Calculated properties

r2SCAN run on matlockite-type PbBrF finished: r2SCAN gap without SOC = 2.97 eV
r2SCAN + spin-orbit coupling run on Ag6Br5Cl [P3m1] finished: hole-band spin splitting = 0.00 meV, conduction-band spin splitting = 0.00 meV
r2SCAN run on ScBi3Ba4O12 [Im-3m] finished: Ba 5d PDOS at EF (states/eV/Ba atom) = 0.001, Bi 6s PDOS at EF (states/eV/Bi atom) = 0.34, Bi 6p PDOS at EF (states/eV/Bi atom) = 0.050, Sc 3d PDOS at EF (states/eV/Sc atom) = 0.21, O 2p PDOS at EF (states/eV/O atom) = 0.19
r2SCAN run on Au2Cs4Cl [Fdd2] finished: E_form = -0.80 eV per atom